First-principles data

HSE06 gives doubly H-occupied O vacancy in low-density a-InGaZnO4, ρ = 5.24 g cm⁻³ (average over sites, Fermi energy at the conduction band bottom, with respect to ½O2 and ½H2) (remark: a learned potential made the glass; not checked against measurements) an energy of formation for charge state +2 of 3.10 eV and an energy of formation for charge state 0 of 3.79 eV. r²SCAN-D4/SMD//B3LYP-D4 predicts that the aqueous cleavage of the Hf-O bond of Hf(OH)3-OHf(OH)3 (a cluster model of HfO2) by F⁻ (3 further explicit waters, etchant at 1 mol/L, a path on which the metal first binds the new group) (remark: this method missed its lab check; includes the metal's uptake of water; the metal may hold too few waters; forms with a further bridge, which can be much lower, were left out) has a ΔG of the reactant complex vs. separated reactants (25 °C) of -43.9 kJ mol⁻¹, a Gibbs free energy change at 25 °C from the separated reactants to transition state 1 (Hf-F bond-forming step) of -18.3 kJ mol⁻¹, a relative free energy of the pre-cleavage intermediate carrying a new non-aqua ligand on the metal (25 °C, sum of isolated reactants set to zero) of -95.6 kJ mol⁻¹, a Gibbs energy at 25 °C of the second transition state, where the hafnium–oxygen bond breaks, referenced to infinitely separated reactants of -50.0 kJ mol⁻¹ and a relative Gibbs energy of the post-reaction complex (25 °C, separated reactants as zero) of -51.7 kJ mol⁻¹. ωB97M(2)//PBE0-D3(BJ) gives the gas-phase reaction Ni(iPr-fmd)2 → Ni(iPr-fmd) + iPr-fmd (iPr-fmd: N,N'-diisopropylformamidinato) (remark: not checked against measurements; a ground state's spin is unsure) a bond strength as the dissociation enthalpy at T = 298 K of 375.0 kJ mol⁻¹. ωB97M-V//ωB97X-D3(BJ) predicts that the gas-phase ion-pair formation e⁻ + PhCN → C7H4N⁺ (SMILES N#Cc1[c]cccc1) + H⁻ + e⁻ (parent molecule: benzonitrile) (remark: not checked against measurements) has a thermodynamic threshold energy at 0 K of 13.02 eV. B2GP-PLYP-D3(BJ)//ωB97X-D3(BJ) gives the gas-phase dissociative electron attachment e⁻ + MoCp(allyl)(CO) → MoCp(allyl)⁻ + CO (remark: not checked against measurements; a ground state's spin is unsure) a thermodynamic threshold energy at 0 K of 1.27 eV. ωB97X-D3(BJ) gives the reaction RuCl4(g) + Si2H6(g) → Ru(SiH3)Cl3(g) + SiH3Cl(g) (remark: a ground state's spin is unsure) a distance between the Ru and Cl atoms of the reacting bond in the first reactant of 2.16 Å, a first-reactant Mayer bond order for the Ru–Cl bond that undergoes reaction of 1.10 and a Hirshfeld atomic charge on ruthenium in reactant 1 of 0.51 e. r²SCAN+rVV10 predicts that one Cd atom on free-standing graphene with a divacancy whose 4 rim atoms are replaced by N (where it lands) has a Bader charge of Cd of 1.10 e, a Hirshfeld spin moment of Cd of 0.00 μB, a total magnetic moment of 0 μB and a shortest cadmium–nitrogen distance of 2.18 Å. r²SCAN+rVV10 gives the band of the skeletal bend at CH bonded to two C and Hf (mixed with the bend of CH bonded to two C and Hf; skeletal bend at HfH bonded to five C, N and O; the higher in wavenumber of 2 such; 2 modes per cell) at the reacting site after the step O-Hf(C5H5)(NMe2)2* → O-HfH(C5H5)(NMe2)* + MeN=CH2 (earlier: HfCp(NMe2)3 binds at O-H and loses NMe2 as HNMe2) on α-cristobalite SiO2(101) slab bearing 4.9 single silanols (≡Si-OH) per square nanometer of surface (cell area 1.6 nm²) (remark: such values missed their lab check in r2SCAN+rVV10; the product may have lower forms) an intensity-weighted harmonic frequency ΣI_iω_i/ΣI_i of 861 cm^-1. PBEsol (partly with r²SCAN force constants) + T-matrix and Boltzmann transport predicts that a bromine substitutional on germanium in zincblende GeSi (ordered cell, defect charge +1, defect density 1e20 cm⁻³, scattering by free carriers not included) (remark: the same calculation in r2SCAN missed its lab check on dopants that give free carriers; rough, as its electronic state depends on the k-points; the real, disordered material conducts heat much less well) has a κ_lat at 300 K with the defects modeled as pure mass disorder of 107 W m-1 K-1 and a lattice thermal conductivity κ_L at 300 K including only the force-constant perturbation of the defect of 33.8 W m-1 K-1. r²SCAN ΔSCF on r²SCAN+rVV10 geometries predicts that a C atom (bonded to 3 H and N; C-N 1.36 Å; one of 2 alike) of intact adsorbed HfCp(NMe2)3 on O-covered Ir(111) (0.25 ML, fcc sites, 2×2) (adsorbate coverage of 0.98 per nm²) (remark: not checked against measurements) has a ΔBE(C 1s) vs. C bonded to 3 H and N in HfCp(NMe2)3(g) (adsorbate-free surface work function added) of -0.49 eV, an initial-state part of the C 1s shift (relative to C bonded to 3 H and N in gaseous HfCp(NMe2)3, after adding the adsorbate-free surface's work function) of 2.54 eV and a final-state (screening) part of the C 1s shift (relative to C bonded to 3 H and N in gaseous HfCp(NMe2)3, after adding the adsorbate-free surface's work function) of -3.03 eV. HSE06 gives a boron substitutional on germanium in α-quartz GeO2 (lowest-energy configuration for each charge state) (remark: not checked against measurements) a min eig(P_ij), elastic dipole tensor, q = -1, E_F − E_VBM = 0 (positive for expansion) of -7.4 eV, an elastic dipole tensor, middle principal component, q = -1, E_F at VBM, positive if the defect expands the lattice of -5.7 eV and a most positive principal value of the elastic dipole tensor for charge state -1, Fermi level pinned at the VBM (positive for an expansive defect) of -2.5 eV. r²SCAN+rVV10 predicts that the reaction BuNH2 → C4H11N* (in which the surface's N-Si bond parts; BuNH2 = butylamine) on amorphous Si3N4 with 4.3 NH2 and 4.3 NH per nm² (1.16 nm² cell) (remark: not checked against measurements; its edge-sharing tetrahedra may be unusually reactive; one patch of a glass that a learned potential made; other bonds change too; the slab has a lower form) has an annealed-surface reaction energy, separated reactants to adsorbed products of -1.50 eV. PBEsol on HSE06 geometries predicts that an oxygen divacancy in hexagonal La2O3 (charge +1, spin 1/2, on the O site with 6 La at a mean 2.73 Å and the O site with 4 La at a mean 2.39 Å, about Cs symmetry, nucleus: La with 6 O at 2.32 to 2.76 Å, 6.82 Å from the atom with the most spin, mean of 2 alike) (remark: hardly checked against measurements for such a metal; the orbital term is left out, and may be large; the isotropic part lacks core polarization) has an isotropic hyperfine constant a_iso of ¹³⁹La of 79.1 MHz and a ¹³⁹La dipolar hyperfine term A_dip (A∥ = A_iso + 2A_dip) of 12.7 MHz. r²SCAN predicts that interstitial F in amorphous In-Ga oxide (In:Ga = 1:5) (charge -1, as a fluoride ion, with F bonded to Ga at 1.95 Å, In at 2.30 Å) (remark: a learned potential made the glass) has an ω_max of the defect (harmonic, host fixed) of 368 cm^-1 and a Bader charge of that F of -0.81 e. r²SCAN+rVV10 with HSE06 band edges predicts that Sn on Se's site in monoclinic As2Se3 [P21/c] (on the 4e site with 2 As neighbours at a mean 2.41 Å, with the pure elements as reservoirs) (remark: not checked against measurements) has an E_form (E_F at midgap) of 1.21 eV and a preferred defect charge q with the electron chemical potential at mid-gap of 0.00 e. r²SCAN with HSE06 band edges + a polaron self-interaction correction gives a gold substitutional on yttrium in cubic Y2O3 (substitutional on Wyckoff letter d (multiplicity 24), surrounded by 6 oxygen atoms averaging 2.28 Å away) (remark: spin-orbit coupling matters here, and is left out; less sure for a partly filled d or f shell; may be too deep; a charge may not be stable; the host's gap may be too narrow) a (0/+) defect level above the top of the valence band of 1.42 eV and a (0/+) defect level below the bottom of the conduction band of 4.23 eV. r²SCAN+rVV10 gives SiMe3(OMe) adsorbed on hydroxylated monoclinic ZrO2(-111), with 4.5 bridging OH per nm² (molecular adsorption, coverage 0.75 nm⁻²) (remark: a bond of the surface opens) a net charge of the adsorbed species by Bader partitioning of 0.03 e and a change in vacuum level on adsorption of -0.43 eV. rev-vdW-DF2//r²SCAN+rVV10 gives the reaction Mo(CO)6 → Mo(CO)5* + CO (neutral ligand's displacement) on monoclinic HfO2(-111) ALD starting surface with 2.3 terminal hydroxyls and 2.3 bridging hydroxyls (OH) per nm² (1.31 nm² surface cell) (remark: not checked against measurements; a more strongly bound state lies off this path; the barrier may be largely the molecule's release from another site) an activation energy from the adsorbed state of 1.17 eV and a max(E_j − E_i) over all states i and later states j of the reaction path, including the desorbed state of 1.17 eV. r²SCAN+rVV10 gives rock salt AlN with Ga on 83.3% of the cation sites (stress-free, one quasi-random Ga40Al8N48 cell) a cell volume divided by the number of cation sites of 18.30 Å^3. r²SCAN + Boltzmann transport with a constant mean free path gives Lu3Ni2Ge3 [Cmcm] (r2SCAN structure, axes a < b < c) (remark: this method missed its lab check; so anisotropic that a polycrystal's value can lie far from the mean) a 295 K Hall concentration (unsigned, from the mean Hall coefficient) of 1.25 ×10²² cm⁻³ and a Hall mobility per nm of mean free path at 295 K of 1.72 cm2/V·s. B3LYP-D4/C-PCM with no outer waters gives aqueous [Ge(OH)3]⁻ (trigonal pyramidal, singlet) a highest vibrational wavenumber in the harmonic approximation of 3801 cm^-1. r²SCAN predicts that an O vacancy holding one H in amorphous In-Ga-Zn oxide (In:Ga:Zn = 5:1:6) (charge 0, with H bonded to Zn at 1.62 Å, Zn at 1.81 Å, Zn at 1.90 Å, and 2.30 Å from the nearest O) (remark: a learned potential made the glass) has a Bader charge of H of -0.45 e. r²SCAN+rVV10//rev-vdW-DF2 gives CH3CO* dissociation into CH3* and CO* on Pt(111) (remark: not checked against measurements) a reaction energy with each species adsorbed separately of -0.59 eV. rev-vdW-DF2 gives the reaction 39 NiSi(s) + Ni(iPr-amd)2(g) → 20 Ni2Si(s) + Si3N4(s) + 16 SiC(s) + 17 H2(g) (iPr-amd: N,N'-diisopropylacetamidinate) (remark: this method missed its lab check, putting depositions too far uphill) an electronic energy change of the reaction, ΔE of -6.09 eV, a reaction Gibbs energy at 200 °C with all gaseous species at partial pressures of 1 bar of -18.01 eV, a reaction Gibbs energy at 300 °C with all gaseous species at partial pressures of 1 bar of -19.75 eV and a reaction Gibbs energy at 400 °C with all gaseous species at partial pressures of 1 bar of -21.46 eV. r²SCAN+rVV10 gives MoO2Cl2 adsorbed on a full inhibitor layer of 3-hexyne (bound by hexyne → C6H9* + H*; 2.6 per nm²) on bare (001) face of TiSi2 in the C54 structure (Strukturbericht notation) (1.57 nm² supercell) (remark: the slab has a lower form) a nearest-neighbour distance from the molecule's O to surface Ti of 1.92 Å, a nearest-neighbour distance from the molecule's Mo to surface Si of 2.40 Å, a precursor Mo height relative to the top of the undisturbed layer (highest heavy atom) of -1.5 Å and a net QTAIM (Bader) charge of the adsorbed species of -2.12 e. r²SCAN+rVV10 predicts that wurtzite AlN with Gd on 16.7% of the cation sites ((0001) film at 0% biaxial strain, one quasi-random Al40Gd8N48 cell, uniform polarization reversal through the layered hexagonal structure) (remark: not checked against measurements) has a ΔE_sw (switching barrier) of 429.8 meV per formula unit and an energy of the switched state relative to the initial state, with the dopant sites unchanged of 7.3 meV per formula unit. r²SCAN+rVV10 gives zinc-blende Al0.67Sc0.33N co-doped with 2.08% Mg on the cation sublattice and 2.08% O on the anion sublattice (fully relaxed, single Al31Sc16MgN47O SQS) a mean Bader charge on Al atoms of 2.48 e, a mean Bader charge on Sc atoms of 1.87 e, a mean Bader charge on Mg atoms of 1.69 e, a mean Bader charge on N atoms of -2.27 e and a mean Bader charge on O atoms of -1.60 e. r²SCAN predicts that a hafnium substitutional on indium in cubic InAs [F-43m] (defect charge of +1) has a Hf–As interatomic distance (4 closest As neighbours) of 2.59 Å. transition-state theory on r²SCAN+rVV10 gives the reaction BuSH → SBu* + H* (by S-H scission, on the surface's metal atoms; BuSH = butanethiol) on Mo(110) with a (2×1) array of threefold-coordinated O adatoms at a coverage of 0.5 ML (surface cell area 1.12 nm², p = 10 Pa) (remark: this method missed its lab check on sticking probabilities; with estimated vibrations) an Arrhenius activation energy E_a with the adsorbed state as initial state, T = 250 °C of 0.27 eV, a log10(A / s⁻¹) for the reaction from the adsorbed state at 250 °C of 12.7, a log k (base 10, k in s⁻¹) for the surface reaction from the adsorbed state at 250 °C of 10.1, a lg(k_rev/s⁻¹), T = 250 °C of -0.1 and a log10 of the reaction probability per impingement at T = 250 °C of 0.0. ωB97M-V/SMD//B3LYP-D4 gives the aqueous cleavage of the Si-N bond of Si(NH2)2F-NHSiH3 (a cluster model of silicon nitride) by water (helped by acetic acid) (1 M etchant, 3 more waters treated explicitly, associative channel) (remark: this method missed its lab check) a ΔG of the reactant complex vs. separated reactants (25 °C) of 15.3 kJ mol⁻¹, a Gibbs free energy change at 25 °C from the separated reactants to transition state 1 (Si-O bond-forming step) of 26.0 kJ mol⁻¹, a ΔG of the first intermediate (adduct) vs. separated reactants at 25 °C of -0.8 kJ mol⁻¹, a relative Gibbs energy of the adduct INT2 (25 °C, separated reactants as zero) of -25.9 kJ mol⁻¹, a free energy of the H-transfer transition state TS3 relative to the isolated reactants at 25 °C of -5.9 kJ mol⁻¹ and a relative free energy ΔG of the adduct INT3 at 25 °C with the separated reactants as reference of -23.6 kJ mol⁻¹. r²SCAN on r²SCAN+rVV10 geometries predicts that an O atom (in C11H21O2; bonded to H and C; donating an H bond to O) of reacted 2,2,6,6-tetramethyl-3,5-heptanedione (enol) (turned into C11H21O2 (with H from the slab, on Si)) on hydrogen-passivated Si(100)-2×1 surface with a single H on every dimer atom (adsorbate coverage of 0.42 per nm²) (remark: other products may be lower) has a ground-state QTAIM charge of O of -1.25 e, a Bader atomic charge q(O) in the core-hole final state, hole charge counted of -0.76 e and a screening electrons gained by the adsorbate with the core hole (Bader count, which overstates charge transfer) of 0.11. PBEsol + Boltzmann transport with a constant relaxation time predicts that YMgAl [P-62m] (r2SCAN-relaxed structure) (remark: the same calculation in r2SCAN missed its lab check on Hall coefficients for a constant mean free path; the mean Hall coefficient's sign depends on the scattering that is assumed; so anisotropic that a polycrystal's value can lie far from the mean) has a weak-field ordinary Hall coefficient at 295 K with the magnetic field along the a axis of -19.4 ×10⁻¹⁰ m³/C, a weak-field ordinary Hall constant at 295 K for a c-axis field (positive if hole-like) of 19.4 ×10⁻¹⁰ m³/C and a directional mean of the ordinary Hall coefficient for ω_cτ ≪ 1 at 295 K (R_H < 0 for electrons) of -6.49 ×10⁻¹⁰ m³/C.